First-principles data

Q: What does r2SCAN give for ordered CuGa<sub>0.5</sub>Al<sub>0.5</sub>S<sub>2</sub> (space group I-4)?
A: The optical dielectric constant is 6.65, the minimum optical phonon frequency at q = 0 is 83 cm^-1, the highest zone-centre phonon wavenumber with the longitudinal-optical (LO) correction is 469 cm^-1 and the mean infrared-active phonon frequency is 280 cm^-1.

Q: What does r2SCAN give for Sr3As10P4 (space group P21/c)?
A: The optical dielectric constant is 9.08.

Q: What does HSE06 give for KLiTiO<sub>3</sub> (space group C2/c)?
A: The optical dielectric constant is 3.19, the minimum optical phonon frequency at q = 0 is 77 cm^-1 and the highest zone-centre phonon wavenumber with the longitudinal-optical (LO) correction is 905 cm^-1.

Q: What does r2SCAN give for CaZn(SeCN)<sub>4</sub> (space group I-4)?
A: The optical dielectric constant is 3.23, the minimum optical phonon frequency at q = 0 is 36 cm^-1 and the highest zone-centre phonon wavenumber with the longitudinal-optical (LO) correction is 2174 cm^-1.

Q: What does r2SCAN give for K<sub>2</sub>Pb<sub>2</sub>O<sub>3</sub> (space group I2<sub>1</sub>3)?
A: The optical dielectric constant is 4.69, the lowest optical phonon frequency is 56 cm^-1, the highest zone-centre phonon wavenumber with the longitudinal-optical (LO) correction is 618 cm^-1 and the in-phase vibration frequency of K and its periodic replicas is 133 cm^-1.

Q: What does r2SCAN give for Ca3AlN3 (space group P21/c)?
A: The optical dielectric constant is 5.28, the minimum optical phonon frequency at q = 0 is 85 cm^-1, the highest zone-centre phonon wavenumber with the longitudinal-optical (LO) correction is 742 cm^-1 and the mean infrared-active phonon frequency is 189 cm^-1.

Task: estimate the r2SCAN result for ScNiAs (space group F-43m).
Answer: optical dielectric constant 15.91

Q: What does r2SCAN give for Sn2SeBr2 (space group P21/m)?
A: The optical dielectric constant is 8.00.

Q: What does r2SCAN give for Na<sub>2</sub>Zr(O<sub>2</sub>)<sub>3</sub> (space group P-62m)?
A: The optical dielectric constant is 2.57, the lowest optical phonon frequency is -153 cm^-1 and the highest zone-centre phonon wavenumber with the longitudinal-optical (LO) correction is 875 cm^-1.

Q: What does HSE06 give for PbSb2O6-type calcium metaantimonate?
A: The optical dielectric constant is 3.21, the minimum optical phonon frequency at q = 0 is 146 cm^-1 and the highest zone-centre phonon wavenumber with the longitudinal-optical (LO) correction is 724 cm^-1.

Task: estimate the r2SCAN result for Ga3AsO6 (space group P-3).
Answer: optical dielectric constant 3.80

Task: estimate the PBEsol result for LaBeB<sub>3</sub>O<sub>7</sub> (space group Pc).
Answer: optical dielectric constant 3.77, minimum optical phonon frequency at q = 0 81 cm^-1, highest zone-centre phonon wavenumber with the longitudinal-optical (LO) correction 1204 cm^-1 and mean infrared-active phonon frequency 139 cm^-1

Q: What does r2SCAN give for Ag<sub>3</sub>BrCl<sub>2</sub> (space group P-3m1)?
A: The optical dielectric constant is 4.78, the lowest optical phonon frequency is 39 cm^-1, the highest zone-centre phonon wavenumber with the longitudinal-optical (LO) correction is 187 cm^-1 and the in-phase vibration frequency of Ag and its periodic replicas is 72 cm^-1.

Q: What does r2SCAN give for Bi<sub>2</sub>GaReO<sub>8</sub> (space group Pm)?
A: The optical dielectric constant is 4.26, the minimum optical phonon frequency at q = 0 is 40 cm^-1 and the highest zone-centre phonon wavenumber with the longitudinal-optical (LO) correction is 978 cm^-1.

Task: estimate the r2SCAN result for RbLuF<sub>4</sub> (space group Cmcm).
Answer: optical dielectric constant 1.97, minimum optical phonon frequency at q = 0 25 cm^-1 and highest zone-centre phonon wavenumber with the longitudinal-optical (LO) correction 544 cm^-1

Task: estimate the r2SCAN result for ZnPtS<sub>2</sub> (space group P4<sub>2</sub>/mmc).
Answer: optical dielectric constant 8.30, minimum optical phonon frequency at q = 0 54 cm^-1 and highest zone-centre phonon wavenumber with the longitudinal-optical (LO) correction 409 cm^-1